Ca₃MgO₄ [Pm-3m] by DFT (PBEsol) => elastic Debye temperature 708.1 K
MgZnTe2 [P3m1] by DFT (PBEsol) => elastic Debye temperature 194.2 K
w-BN [P63mc], at 2.5 GPa by DFT (PBEsol) => elastic Debye temperature 1913 K; vs experiment: BN (wurtzite, P63mc) at ambient pressure: Debye temperature = 1400 K (300 K)
Mo₂CGe [P-6m2] by r2SCAN meta-GGA => elastic Debye temperature 581.4 K
RuIrAgCu [P3m1] by r2SCAN meta-GGA => elastic Debye temperature 338.9 K
TaMo₂B₆ [R-3m] by PET-OMAD-S (machine-learned potential) => elastic Debye temperature 694.8 K
Cu₂RhPt [P4mm] by r2SCAN meta-GGA => elastic Debye temperature 338.8 K
Ge₂Sn [I4₁/amd] by DFT (PBEsol) => elastic Debye temperature 271.9 K
GaBP₂ [P-4m2] by DFT (PBEsol) => elastic Debye temperature 618.9 K
MgZnSe2 [P3m1] by DFT (PBEsol) => elastic Debye temperature 245.8 K
fcc palladium by r2SCAN meta-GGA => elastic Debye temperature 249.8 K; vs experiment: Debye temperature = 274 K (fcc)
CdIn₂ [Fm-3m] by r2SCAN meta-GGA => elastic Debye temperature 105.8 K
TiTaRe2 [P4mm] by DFT (PBEsol) => elastic Debye temperature 352.7 K
wurtzite GaN [P63mc], -2% uniaxial strain along [0001] by DFT (PBEsol) => elastic Debye temperature 613.8 K; vs experiment: unstrained GaN (wurtzite, P63mc): Debye temperature = 600 K
LuAg [Pm-3m] by r2SCAN meta-GGA => elastic Debye temperature 219.1 K
face-centered cubic gold by r2SCAN meta-GGA => elastic Debye temperature 129.6 K; vs experiment: Debye temperature = 165 K (fcc)
D022 tantalum trialuminide [I4/mmm] by DFT (PBEsol) => elastic Debye temperature 521.1 K
CdZnTe2 [P-4m2] by DFT (PBEsol) => elastic Debye temperature 187.9 K
Ti₂RuAl [P4/mmm] by DFT (PBEsol) => elastic Debye temperature 395.6 K
Li4I3Cl [Pm-3m] by DFT (PBEsol) => elastic Debye temperature 230.5 K
B2 BePd by DFT (PBE) => elastic Debye temperature 411.9 K
defect chalcopyrite cadmium gallium sulfide, P = 6 GPa by DFT (PBEsol) => elastic Debye temperature 294.5 K; vs experiment: CdGa2S4 (phase not stated) at ambient pressure: Debye temperature = 373 K (80 K, calorimetric, effective value from heat capacity at the stated temperature)
germanium oxide [I4₁/amd] by PET-OMAD-S (machine-learned potential) => elastic Debye temperature 606.7 K; vs experiment: GeO2 (tetragonal, P42/mnm): Debye temperature = 870 K
B2 PdCa by DFT (PBEsol) => elastic Debye temperature 230.5 K